First-principles data

## one Mn adatom on the Pt(111) surface biaxially compressed by 3%
transition-state theory on PBEsol with r2SCAN+rVV10's prefactor results
remark: not checked against measurements
rate per path of hopping in the easiest direction (25 °C): 1.4e+10 s⁻¹
rate per path of hopping in the easiest direction (100 °C): 3.9e+10 s⁻¹

## single Cr adatom on bare CoSi2(111), ending in a Si-Co-Si trilayer
RPBE results
remark: the same calculation in r2SCAN+rVV10 missed its lab check on barriers; functionals disagree on its spin
hopping diffusion barrier in the easiest direction: 1.147 eV

## amorphous oxide of Ga and Zn in the atomic ratio 1:1, Ga atom (bonded to 4 O at 1.81 to 1.92 Å) (the 2nd highest in coupling of 6 such), quenched, defect-free, sample ID 3
r2SCAN with semicore states results
remark: such values missed their lab check; a learned potential made the glass
quadrupole coupling C_Q of ⁷¹Ga: 15.1 MHz

## hydroxylated h-La2O3(0001) with 10.0 OH nm⁻², C atom (in C8H20N2OTa; bonded to 3 H and C; one of 5 alike) of the adsorbed product of the step O-Ta(NtBu)(NEt2)2* + H2O → O-Ta(NtBu)(NEt2)(OH)* + HNEt2 (earlier: Ta(NtBu)(NEt2)3 binds at O-H and loses NEt2 as HNEt2), at a coverage of 0.83/nm²
r2SCAN ΔSCF on r2SCAN+rVV10 geometries results
remark: its lab check passed, but had no case like this; one of several forms of this termination; the surface is metastable, as it has a lower form; the product may have lower forms; a little less sure, as it converged slowly
core-level C 1s binding energy (from the vacuum level of the adsorbate-free surface, calibrated to one measured line): 288.34 eV

## decomposition of SiCl3CH3* into SiCl2CH3* and Cl* over Si/Ti-terminated TiSi2(131) in the C54 phase (lattice constants ordered a < b < c)
r2SCAN+rVV10//rev-vdW-DF2 results
remark: the same calculation in rev-vdW-DF2 missed its lab check
activation barrier from the adsorbed reactant: 0.36 eV
energy of the transition state relative to the gas-phase reactant: -0.64 eV

## amorphous oxide of In and Ga in the atomic ratio 1:1, O atom (bonded to 3 In and 1 Ga; 2.69 Å from the defect) at interstitial H (charge +1; as a hydroxyl; nearest metals Ga at 2.4 Å, In at 2.6 Å, In at 2.6 Å, In at 2.7 Å and In at 2.9 Å)
LAK on r2SCAN geometries results
remark: such values missed their lab check; a learned potential made the glass
quadrupole coupling C_Q of ¹⁷O: -3.25 MHz

## reaction Ru(PhEt)(chd)* → Ru(chd)* + PhEt* on Ru(0001) precovered with 7.5 O per nm², 1.59 nm² cell, PhEt: ethylbenzene, chd: 1,3-cyclohexadiene
optB88-vdW//rev-vdW-DF2 results
remark: the same calculation in rev-vdW-DF2 missed its lab check on clean surfaces' barriers; the clean surface's value is doubtful
energy of the transition state less that on the clean surface, both relative to the gas: 0.21 eV

## zinc oxide (ZnO), O-site P, spin magnetic moments of 1 and 0 μB in charge states +6 and +5, respectively
HSE06 hybrid DFT results
remark: it has rearranged away from the named sites; the same atoms are lower as another defect; an unsure charge correction; such energies were too low in their lab check
vertical emission energy if radiative (electron capture at charge +6): 1.50 eV
vertical photoionization energy (hole release from charge +6): 1.04 eV

## amorphous In-Ga-Zn oxide (In:Ga:Zn = 5:1:3), Zn atom (neighbours O at 1.92, 1.95 and 1.98 Å; H at 1.77 Å; nearest metal In at 2.98 Å; 1.76 Å from the defect) at an O vacancy holding one H (charge -1; as H on metal; the missing O was bonded to 4 In; nearest metals In at 1.7 Å, In at 1.8 Å, In at 2.2 Å, In at 2.4 Å and Zn at 3.2 Å)
HSE06 on r2SCAN geometries results
remark: such values missed their lab check; a learned potential made the glass; it may ionize in a larger cell; metals trap two of the electrons, and in HSE06 such forms are almost never as stable as charge +1
quadrupole coupling C_Q of ⁶⁷Zn: 19.3 MHz
field-gradient asymmetry η: 0.06

## monoclinic arsenic triselenide (P21/c), As-site Sb, 4e Wyckoff site, 3 Se neighbours, mean distance 2.43 Å
DD-RSH-CAM results
only stable charge: 0.00 e

## clean m-HfO2(001), surface O atom (bonded to 2 Hf, and to Si of the adsorbate; level with the adsorbate-free surface's top heavy atom) beside reacted SiH3(NiPr2) (split into C6H16NSi (on Hf and O) and H (on Hf)), at a coverage of 0.95/nm²
r2SCAN ΔSCF on r2SCAN+rVV10 geometries results
remark: its lab check passed, but had no case like this; the surface is metastable, as it has a lower form; other products may be lower
core-level O 1s binding energy (from the vacuum level of the adsorbate-free surface, calibrated to one measured line): 537.14 eV
core-level O 1s binding-energy shift (relative to the substrate's own line): 1.09 eV
initial-state part of the O 1s shift (relative to the substrate's own line): 0.58 eV
final-state (screening) part of the O 1s shift (relative to the substrate's own line): 0.51 eV

## silicon on the carbon site near the interface of SiO2 with the polar faces of 4H-SiC (model 3), 5.8 Å inside 4H-SiC from interface 2, where its C face (000-1) meets SiO2, site bonded to 4 Si
HSE06 hybrid DFT results
remark: one site in one model; this method missed its lab check
effective correlation energy U (charge +1): 0.57 eV